First-principles data

* amorphous mixed oxide of indium, gallium and zinc in the atomic proportions 3:2:1, In atom (with a share of the trapped electrons; neighbours O at 2.13, 2.21 and 2.46 Å; nearest metal Ga at 2.89 Å; 3.28 Å from the defect) at interstitial H (charge -1; as a hydroxyl; nearest metals Ga at 2.4 Å, Zn at 2.6 Å, In at 2.7 Å, Ga at 2.8 Å and In at 2.9 Å): r2SCAN (remark: such values missed their lab check, which had only other elements; a learned potential made the glass; it may ionize in a larger cell; metals trap two of the electrons, and in HSE06 such forms are almost never as stable as charge +1; the sign means little, as η is near 1) quadrupole coupling C_Q of ¹¹⁵In -292 MHz, field-gradient asymmetry η 1
* amorphous mixed oxide of indium, gallium and zinc in the atomic proportions 4:1:1, In atom (with a share of the trapped electrons; neighbours O at 2.10, 2.22, 2.28 and 2.31 Å; nearest metal Ga at 2.90 Å; 1.8 Å from the defect) at an O vacancy (charge 0; the missing O was bonded to 3 In and 1 Ga; nearest metals Ga at 1.5 Å, In at 1.8 Å, In at 2.3 Å, In at 2.8 Å and In at 3.8 Å): LAK on r²SCAN geometries (remark: such values missed their lab check, which had only other elements; a learned potential made the glass) quadrupole coupling C_Q of ¹¹⁵In -302 MHz, field-gradient asymmetry η 0.54
* indium gallium oxide (amorphous, 3 In per 1 Ga), In atom (bonded to 6 O; 2.76 Å from the defect) at interstitial H (charge -1; as a hydroxyl; nearest metals In at 2.6 Å, In at 2.8 Å, In at 2.8 Å, In at 2.9 Å and Ga at 3.0 Å): r2SCAN (remark: such values missed their lab check, which had only other elements; a learned potential made the glass; the structure isn't a minimum in HSE06; it may ionize in a larger cell; metals trap two of the electrons, and in HSE06 such forms are almost never as stable as charge +1; includes a lasting rearrangement of the glass) quadrupole coupling C_Q of ¹¹⁵In -156 MHz, field-gradient asymmetry η 0.41
* amorphous InGaZnO4 with a low mass density of 5.24 g cm⁻³, In atom (bonded to 5 O at 2.02 to 2.26 Å), defect-free, melt-quenched sample 6: HSE06 on r²SCAN geometries (remark: such values missed their lab check, which had only other elements; a learned potential made the glass) quadrupole coupling C_Q of ¹¹⁵In -371 MHz